When Ag1 Al1 Ga5 Hf4 Zn1 (P-1) is calculated with PET-OMAD-S (machine-learned potential), the G_VRH is 72.86 GPa, the Young's modulus (Voigt–Reuss–Hill average) is 181.6 GPa, the maximum zone-centre vibrational frequency of the computational cell is 381.6 cm^-1 and the mixing energy relative to Hf4AgZnAl6 and Hf4AgZnGa6 in the C2/m structure is -2.756 meV atom⁻¹. When ordered ZnTe0.25Se0.75 (P-43m) is calculated with Stillinger-Weber (force field), the G_VRH is 32.85 GPa, the Young's modulus (Voigt–Reuss–Hill average) is 85.57 GPa, the maximum zone-centre vibrational frequency of the computational cell is 323.4 cm^-1 and the mixing energy relative to ZnTe and ZnSe in the F-43m structure is 17.43 meV atom⁻¹. When ZnCdRh4O8 (F-43m) is calculated with DFT-PBEsol, the G_VRH is 47.23 GPa, the Young's modulus (Voigt–Reuss–Hill average) is 130.8 GPa, the maximum zone-centre vibrational frequency of the computational cell is 653.4 cm^-1, the mixing energy relative to ZnRh2O4 and CdRh2O4 in the Fd-3m structure is 13.6 meV atom⁻¹, the Poisson's ratio (Hill) is 0.385 and the longitudinal sound speed in the polycrystalline material is 5.847 km s⁻¹. When Y4Ga3AlN8 (Pm) is calculated with PET-MAD-S 1.6+D3(BJ) (machine-learned potential), the G_VRH is 33.11 GPa, the Young's modulus (Voigt–Reuss–Hill average) is 90.83 GPa, the maximum zone-centre vibrational frequency of the computational cell is 754.2 cm^-1, the Poisson's ratio (Hill) is 0.372, the longitudinal sound speed in the polycrystalline material is 5.714 km s⁻¹ and the polycrystalline transverse sound velocity is 2.581 km s⁻¹. We ran DFT (LDA) on sphalerite-type CdTe and found that its G_VRH is 15.03 GPa, its Young's modulus (Voigt–Reuss–Hill average) is 40.68 GPa, its c11 is 58.33 GPa, its c12 is 40.17 GPa, its c44 is 21.07 GPa and its Poisson's ratio (Hill) is 0.353. In the lab, it shows a shear modulus of 13.9 GPa (polycrystal), a Young's modulus of 37 GPa (zincblende), a C11 of 53.5 GPa (cubic), a C12 of 36.5 GPa (single crystal, 293 K, ultrasonic), a C44 of 19.6 GPa (zinc blende) and a Poisson's ratio of 0.4. When Ba3 Ca1 O12 Ti4 (Im-3m) is calculated with rigid-ion Morse (force field), the G_VRH is 86.45 GPa, the Young's modulus (Voigt–Reuss–Hill average) is 220.9 GPa and the maximum zone-centre vibrational frequency of the computational cell is 712.6 cm^-1. When B6 Cs1 H6 K1 (F-43m) is calculated with PET-OMat-S (machine-learned potential), the G_VRH is 5.99 GPa, the Young's modulus (Voigt–Reuss–Hill average) is 13.94 GPa, the maximum zone-centre vibrational frequency of the computational cell is 2510 cm^-1, the Poisson's ratio (Hill) is 0.164, the longitudinal sound speed in the polycrystalline material is 2.768 km s⁻¹ and the polycrystalline transverse sound velocity is 1.755 km s⁻¹. When Co2IrPtNi4Si8 (Pm) is calculated with PET-OMat-S (machine-learned potential), the G_VRH is 75.47 GPa, the Young's modulus (Voigt–Reuss–Hill average) is 198.1 GPa, the maximum zone-centre vibrational frequency of the computational cell is 421.7 cm^-1, the mixing energy relative to CoPtNi2Si4 and CoIrNi2Si4 in the P21/m structure is -1.995 meV atom⁻¹, the Poisson's ratio (Hill) is 0.312 and the longitudinal sound speed in the polycrystalline material is 5.956 km s⁻¹. We ran DFT-PBEsol on GaAl6N7 (R3m) and found that its G_VRH is 117.1 GPa, its Young's modulus (Voigt–Reuss–Hill average) is 294.1 GPa, its c11 is 397.5 GPa and its c12 is 120.3 GPa. We ran PET-OMat-S (machine-learned potential) on CoAsP (P21) and found that its G_VRH is 95.11 GPa and its Young's modulus (Voigt–Reuss–Hill average) is 235.1 GPa. When C6 Mo1 Si2 Ti3 (C2) is calculated with PET-OMAD-S (machine-learned potential), the G_VRH is 61.13 GPa, the Young's modulus (Voigt–Reuss–Hill average) is 165.4 GPa, the Poisson's ratio (Hill) is 0.353, the longitudinal sound speed in the polycrystalline material is 7.962 km s⁻¹, the polycrystalline transverse sound velocity is 3.799 km s⁻¹ and the elastic-constant Debye temperature TD is 555.4 K. We ran DFT-PBE on TiCuAl (P3m1) (remark: doubtful) and found that its G_VRH is 39.07 GPa, its Young's modulus (Voigt–Reuss–Hill average) is 104.4 GPa, its c11 is 153.4 GPa, its c12 is 88.31 GPa, its c13 is 62.74 GPa and its c33 is 228.6 GPa. When Al1 Co2 Ir1 Ti2 (Amm2) is calculated with PET-OMat-S (machine-learned potential), the G_VRH is 71.84 GPa and the Young's modulus (Voigt–Reuss–Hill average) is 189.6 GPa. When Ir1 S1 Sb1 (Pmn21) is calculated with PET-OMAD-S (machine-learned potential), the G_VRH is 74.12 GPa, the Young's modulus (Voigt–Reuss–Hill average) is 188.5 GPa, the Poisson's ratio (Hill) is 0.272, the longitudinal sound speed in the polycrystalline material is 4.841 km s⁻¹, the polycrystalline transverse sound velocity is 2.710 km s⁻¹ and the elastic-constant Debye temperature TD is 336.7 K. When marcasite-type OsP2 (Pnnm) is calculated with PET-OMat-S (machine-learned potential), the G_VRH is 128.3 GPa, the Young's modulus (Voigt–Reuss–Hill average) is 318.4 GPa, the Poisson's ratio (Hill) is 0.241, the longitudinal sound speed in the polycrystalline material is 6.349 km s⁻¹, the polycrystalline transverse sound velocity is 3.707 km s⁻¹ and the elastic-constant Debye temperature TD is 496.8 K. When Ga1 Lu3 O6 (R3) is calculated with MACE-MPA-0+D3(BJ) (machine-learned potential), the G_VRH is 69.83 GPa, the Young's modulus (Voigt–Reuss–Hill average) is 183.3 GPa, the c11 is 289.5 GPa, the c12 is 148.3 GPa, the c13 is 105.6 GPa and the c33 is 205.2 GPa. We ran EAM (force field) on Al1 Cu1 Ni1 (Cm) (remark: doubtful: it relaxed to a cell whose proportions differ from the given one's by over 8%) and found that its G_VRH is 22.94 GPa and its Young's modulus (Voigt–Reuss–Hill average) is 62.05 GPa. When Al1 Ga1 N1 P1 (Pmn21) is calculated with DFT (r2SCAN), the G_VRH is 66.51 GPa, the Young's modulus (Voigt–Reuss–Hill average) is 168.5 GPa, the Poisson's ratio (Hill) is 0.267, the empirically estimated Vickers hardness is 10.04 GPa, the longitudinal sound speed in the polycrystalline material is 7.360 km s⁻¹ and the polycrystalline transverse sound velocity is 4.153 km s⁻¹. We ran DFT-PBE on zinc-blende InN and found that its G_VRH is 51.70 GPa, its Young's modulus (Voigt–Reuss–Hill average) is 135.8 GPa, its c11 is 159.2 GPa, its c12 is 102.6 GPa, its c44 is 77.33 GPa and its Poisson's ratio (Hill) is 0.314. When Al1 Ga1 N3 Y1 (Cm) is calculated with MACE-MPA-0+D3(BJ) (machine-learned potential), the G_VRH is 66.27 GPa and the Young's modulus (Voigt–Reuss–Hill average) is 174.9 GPa. When TaVP2O10 (Cm) is calculated with PET-OMat-S (machine-learned potential), the G_VRH is 32.19 GPa, the Young's modulus (Voigt–Reuss–Hill average) is 81.44 GPa, the maximum zone-centre vibrational frequency of the computational cell is 1089 cm^-1, the mixing energy relative to VPO5 and TaPO5 in the C2/m structure is 11.20 meV atom⁻¹, the Poisson's ratio (Hill) is 0.265 and the longitudinal sound speed in the polycrystalline material is 4.933 km s⁻¹. When Cd1 Ga1 In1 Se4 (P222) is calculated with MACE-MPA-0 (machine-learned potential), the G_VRH is 15.32 GPa, the Young's modulus (Voigt–Reuss–Hill average) is 39.65 GPa, the maximum zone-centre vibrational frequency of the computational cell is 214.2 cm^-1, the mixing energy relative to CdIn2Se4 and CdGa2Se4 in the P-42m structure is -1.392 meV atom⁻¹, the Poisson's ratio (Hill) is 0.294 and the longitudinal sound speed in the polycrystalline material is 3.240 km s⁻¹. When ordered GaTe0.25Se0.75 (P3m1) is calculated with PBE+D3(BJ), the G_VRH is 18.42 GPa, the Young's modulus (Voigt–Reuss–Hill average) is 45.98 GPa, the c11 is 86.08 GPa and the c12 is 22.63 GPa. We ran Stillinger-Weber (force field) on S1 Se5 Zn6 (Cm) and found that its G_VRH is 29.59 GPa, its Young's modulus (Voigt–Reuss–Hill average) is 77.87 GPa, its Poisson's ratio (Hill) is 0.316, its longitudinal sound speed in the polycrystalline material is 4.650 km s⁻¹, its polycrystalline transverse sound velocity is 2.412 km s⁻¹ and its elastic-constant Debye temperature TD is 285.6 K.